r2SCAN+rVV10 shifted to the HSE06 gap predicts that Cs4AgAuP2 (C2/m) has a calculated E_onset − E_g of 0.25 eV, a lowest photon energy with direct absorption coefficient α_dir ≥ 10 μm⁻¹ of 2.28 eV, an α_dir(589 nm) of 8.2 per μm and an ideal solar conversion efficiency of a 0.5 micron thick PV cell without phonon-assisted absorption of 25.6 %.